First-principles data

## NiSi(010) (clean surface, Pnma indexing, b = shortest axis), C atom (in C2H5Ga; bonded to 2 H, C and Ga) of reacted GaEt3 (split into C2H5Ga (on Ni) and 2 × C2H5 (on Si)), areal coverage of 0.89 per square nanometer
PBEsol ΔSCF on r2SCAN+rVV10 geometries results
remark: not checked against measurements; the thin slab distorts; the surface is metastable, as it has a lower form; other products may be lower
core-level C 1s binding-energy shift (relative to C bonded to 2 H, C and Ga in gaseous GaEt3, after adding the adsorbate-free surface's work function): -0.73 eV

## O(2×1)/Mo(110) with threefold-hollow adsorption at θ_O = 0.5, C atom (in C2H6N; bonded to 3 H and N; one of 2 alike) of reacted Hf(NMe2)4 (split into C6H18HfN3 (on Mo and O) and C2H6N (on Mo)), areal coverage of 0.89 per square nanometer
PBEsol ΔSCF on r2SCAN+rVV10 geometries results
remark: not checked against measurements; other products may be lower
vacuum-referenced C 1s binding-energy shift (work function of the adsorbate-free surface added) vs. C bonded to 3 H and N in gas-phase tetrakis(dimethylamino)hafnium: -0.64 eV

## amorphous Si3N4 with 4.3 NH2 and 4.3 NH per nm², C atom (bonded to 3 H and C; one of 3 alike) of intact adsorbed AlEt3, coverage 0.86 per nm²
r2SCAN ΔSCF on r2SCAN+rVV10 geometries results
remark: not checked against measurements; one small patch, and a learned potential made the glass; the surface is metastable, as it has a lower form
C 1s binding energy shift relative to C bonded to 3 H and C in gas-phase AlEt3: -2.21 eV
initial-state part of the C 1s shift (relative to C bonded to 3 H and C in gaseous AlEt3): -1.13 eV
final-state (screening) part of the C 1s shift (relative to C bonded to 3 H and C in gaseous AlEt3): -1.08 eV

## structurally distorted (100)-oriented cubic TaN with a bare surface, C atom (in C3H5O2; bonded to 2 H and 2 C) of reacted EtCOOH (split into C3H5O2 (on Ta) and H (on Ta)), areal coverage of 0.65 per square nanometer
r2SCAN ΔSCF on r2SCAN+rVV10 geometries results
remark: not checked against measurements; the thin slab distorts; the surface is metastable, as it has a lower form; the slab is probably too thin, so it may be 0.4 eV off; other products may be lower; the hole is probably overscreened in this small cell
core-level C 1s binding-energy shift (relative to C bonded to 2 H and 2 C in gaseous EtCOOH, after adding the adsorbate-free surface's work function): -1.76 eV
final-state (screening) part of the C 1s shift (relative to C bonded to 2 H and 2 C in gaseous EtCOOH, after adding the adsorbate-free surface's work function): -1.73 eV

## α-cristobalite SiO₂ (101) with silanol number αOH = 4.9 nm⁻² (single silanols), C atom (in C8H19HfN2; bonded to 2 H, N and C; one of 3 alike) of the adsorbed product of the step O-Hf(NEt2)3* → O-Hf(NEt2)(NEtCHMe)* + HNEt2 (earlier: Hf(NEt2)4 binds at O-H and loses NEt2 as HNEt2), areal coverage of 0.61 per square nanometer
HSE06 ΔSCF on r2SCAN+rVV10 geometries results
remark: not checked against measurements; the product may have lower forms
core-level C 1s binding-energy shift (relative to C bonded to 2 H, N and C in gaseous Hf(NEt2)4): 0.01 eV

## clean Si₀.₅Ge₀.₅(100)-p(2×2) with buckled dimers, C atom (bonded to 3 H and O) of intact adsorbed MeOH, areal coverage of 0.82 per square nanometer
r2SCAN ΔSCF on r2SCAN+rVV10 geometries results
remark: not checked against measurements; one random arrangement of the alloy; less sure, as electrons probably drifted into a level that the hole pulls down
binding-energy shift of the C 1s XPS peak relative to C attached to 3 H and one O in gaseous methyl alcohol: -0.42 eV
final-state (screening) part of the C 1s shift (relative to C bonded to 3 H and O in gaseous MeOH): -2.45 eV

## bare W(110), C atom (in C2H6N; bonded to 3 H and N; one of 2 alike) of the adsorbed product of the step SiMe3(NMe2) → SiMe3* + NMe2*, coverage 0.88 per nm²
r2SCAN ΔSCF on r2SCAN+rVV10 geometries results
remark: not checked against measurements; the product may have lower forms
C 1s BE shift from C attached to 3 H and one N in TMSDMA vapor, after addition of the adsorbate-free substrate's work function: -0.93 eV
initial-state term of the carbon 1s core-level shift (CLS) after adding the adsorbate-free surface's work function, taking carbon bonded to 3 H and N in an isolated (CH₃)₃SiN(CH₃)₂ molecule as zero: 1.75 eV
C 1s final-state shift relative to C bonded to 3 H and N in gas-phase DMATMS (vacuum-referenced by adding the adsorbate-free surface's work function): -2.68 eV

## clean (111) surface of rhodium, C atom (in C10H10Co2O4; bonded to O and Co, and to 3 Rh of the surface) of reacted dicobalt hexacarbonyl tert-butylacetylene (split into C10H10Co2O4 (on Rh) and 2 × CO (on Rh)), areal coverage of 1.01 per square nanometer
RPBE ΔSCF on r2SCAN+rVV10 geometries results
remark: not checked against measurements; other products may be lower
core-level C 1s binding-energy shift (relative to C bonded to O and Co in gaseous CCTBA, after adding the adsorbate-free surface's work function): -2.62 eV

## bare GaN(10-10), C atom (in C2H3O2; bonded to 3 H and C) of reacted acetic acid (split into C2H3O2 (on Ga) and H (on N)), coverage 1.01 per nm²
PBEsol ΔSCF on r2SCAN+rVV10 geometries results
remark: not checked against measurements; other products may be lower
C 1s core-electron binding energy shift (ΔCEBE) relative to C bound to 3 H and C in an isolated AcOH molecule: -0.93 eV

## silicon (Si), C–vacancy pair (C_Si–v_Si), charge -2, atom: C with 3 Si at 1.86 to 1.87 Å, part of the defect
PBEsol ΔSCF on r2SCAN geometries results
remark: such values missed their lab check; the ground state's spin is unsure; one k-point can split like atoms by about 0.3 eV
C 1s core-level binding energy shift relative to substitutional C on the Si site in charge state 0: -2.22 eV

## InGaZnO₄ (amorphous, bare surface), C atom (bonded to 3 H and C; one of 3 alike) of intact adsorbed dicobalt hexacarbonyl tert-butylacetylene, areal coverage of 0.86 per square nanometer
PBEsol ΔSCF on r2SCAN+rVV10 geometries results
remark: not checked against measurements; one small patch, and a learned potential made the glass
core-level C 1s binding-energy shift (relative to C bonded to 3 H and C in gaseous CCTBA): -0.20 eV

## clean (0001) surface of ruthenium, C atom (bonded to 2 C, and to 3 Ru of the surface; one of 2 alike) of intact adsorbed 3-hexyne, areal coverage of 0.99 per square nanometer
PBEsol ΔSCF on r2SCAN+rVV10 geometries results
remark: not checked against measurements
core-level C 1s binding-energy shift (relative to C bonded to 2 C in gaseous hexyne, after adding the adsorbate-free surface's work function): -0.50 eV

## clean (111) surface of iridium, C atom (bonded to 3 H and Ga; C-Ga 2.00 Å) of intact adsorbed GaMe3, areal coverage of 0.98 per square nanometer
RPBE ΔSCF on r2SCAN+rVV10 geometries results
remark: not checked against measurements; at best metastable, as a reacted form is lower
ΔBE(C 1s) vs. C bonded to 3 H and Ga in GaMe3(g) (adsorbate-free surface work function added): -0.99 eV

## bare Cu(111), C atom (bonded to 2 H, O and C) of intact adsorbed EtOH, coverage 1.14 per nm²
RPBE ΔSCF on r2SCAN+rVV10 geometries results
remark: not checked against measurements; the hole is probably overscreened in this small cell
core-level C 1s binding-energy shift (relative to C bonded to 2 H, O and C in gaseous EtOH, after adding the adsorbate-free surface's work function): -1.06 eV

## bare CoSi₂(111) slab whose topmost trilayer is Si–Co–Si, C atom (bonded to H and 2 C; one of 5 alike) of intact adsorbed MgCp2, areal coverage of 0.91 per square nanometer
r2SCAN ΔSCF on r2SCAN+rVV10 geometries results
remark: not checked against measurements; partly dissociated, with a bond stretched by over 18%
core-level C 1s binding-energy shift (relative to C bonded to H, 2 C and Mg in gaseous MgCp2, after adding the adsorbate-free surface's work function): -0.58 eV
initial-state part of the C 1s shift (relative to C bonded to H, 2 C and Mg in gaseous MgCp2, after adding the adsorbate-free surface's work function): 2.01 eV
final-state (screening) part of the C 1s shift (relative to C bonded to H, 2 C and Mg in gaseous MgCp2, after adding the adsorbate-free surface's work function): -2.59 eV

## hydroxyl-covered monoclinic HfO₂(1̄11) with OH densities of 2.3 nm⁻² (terminal) and 2.3 nm⁻² (bridging), C atom (bonded to H, C and N; 2.6 Å above the adsorbate-free surface's top heavy atom) of intact adsorbed imidazole, areal coverage of 0.76 per square nanometer
r2SCAN ΔSCF on r2SCAN+rVV10 geometries results
remark: not checked against measurements
core-level C 1s binding-energy shift (relative to C bonded to H, C and N in gaseous imidazole, 1.37 and 1.37 Å from its heavy neighbours): 0.39 eV
initial-state part of the C 1s shift (relative to C bonded to H, C and N in gaseous imidazole, 1.37 and 1.37 Å from its heavy neighbours): 1.53 eV
final-state (screening) part of the C 1s shift (relative to C bonded to H, C and N in gaseous imidazole, 1.37 and 1.37 Å from its heavy neighbours): -1.14 eV

## SiO2 on the polar faces of 4H-SiC (model 3), C atom (bonded to 4 Si at 1.82 to 1.87 Å; 2.6 Å from the defect's centre; 1.5 Å into the 4H-SiC from the interface at the Si face (0001) of 4H-SiC) at a C dangling bond (backed by three Si, a C adatom on the hollow site) (charge 0; spin moment 1 μB; 0.4 Å into the amorphous SiO2 from the interface at the Si face (0001) of 4H-SiC) in a stack
r2SCAN ΔSCF on HSE06 geometries results
remark: atoms' shifts narrowly missed their lab check; one small model of the interface; the mean of any spin-split line
shift in the carbon 1s core-electron binding energy from its mean inside the pristine 4H-SiC: -0.53 eV

## pristine RuAl(110), C atom (in C5CrO5; bonded to O and Cr, and to 2 Ru and Al of the surface; one of 2 alike) of reacted Cr(CO)6 (split into C5CrO5 (on Al and Ru) and CO (on Al and Ru)), areal coverage of 1.00 per square nanometer
RPBE ΔSCF on r2SCAN+rVV10 geometries results
remark: not checked against measurements; other products may be lower
carbon 1s binding energy plus the work function of the adsorbate-free surface, relative to the 1s binding energy of carbon bonded to oxygen and chromium in Cr(CO)₆ vapor: -3.63 eV

## AlN(101̄0) with one NH₂ on each surface Al atom and one H on each surface N atom, C atom (in C4H10AlO; bonded to H, O and 2 C) of the adsorbed product of the step N-H* + AlMe2(OiPr) → N-AlMe(OiPr)* + CH4, areal coverage of 1.08 per square nanometer
PBEsol ΔSCF on r2SCAN+rVV10 geometries results
remark: not checked against measurements; the product may have lower forms
shift in carbon 1s binding energy from that of carbon bonded to H, O and 2 C in an isolated AlMe2(OiPr) molecule: -1.10 eV

## diamond (carbon), O–Sn defect pair (O_C–Sn_C), charge 0, atom: C with 3 C at 1.49 to 1.56 Å and 1 Sn at 2.24 Å, 2.2 Å from the defect
HSE06 ΔSCF on r2SCAN geometries results
remark: such values missed their lab check
EB(C 1s) − EB(C 1s, perfect crystal): -2.46 eV

## clean (1̄11)-oriented monoclinic ZrO₂ surface, C atom (bonded to H, O and 2 C) of intact adsorbed iPrOH, areal coverage of 0.75 per square nanometer
r2SCAN ΔSCF on r2SCAN+rVV10 geometries results
remark: not checked against measurements
core-level C 1s binding-energy shift (relative to C bonded to H, O and 2 C in gaseous iPrOH): -0.46 eV
initial-state part of the C 1s shift (relative to C bonded to H, O and 2 C in gaseous iPrOH): 0.89 eV
final-state (screening) part of the C 1s shift (relative to C bonded to H, O and 2 C in gaseous iPrOH): -1.35 eV

## pristine TiN(100), C atom (in C3H9Si; bonded to 3 H and Si; one of 3 alike) of the adsorbed product of the step SiMe3(NMe2) → SiMe3* + NMe2*, areal coverage of 0.86 per square nanometer
PBEsol ΔSCF on r2SCAN+rVV10 geometries results
remark: not checked against measurements; the product may have lower forms; the hole is probably overscreened in this small cell
C 1s BE shift from C attached to 3 H and one Si in TMSDMA vapor, after addition of the adsorbate-free substrate's work function: -1.64 eV